Sc₃InC in R3̄m, rhombohedral, thallium at the indium position (Tl_{In}), 1 in every 7 substituted
functional: r2SCAN-L
remark: doubtful: the average over energy may be far from the value at the Fermi level itself, and can even change the other way
electronic density of states near the Fermi level (within about 0.4 eV): 0.249 states/eV per atom

CuPd₁₅Ag₂₀ in Cm, monoclinic
functional: hybrid DFT (HSE06)
electronic density of states near the Fermi level (within about 0.4 eV): 0.226 states/eV per atom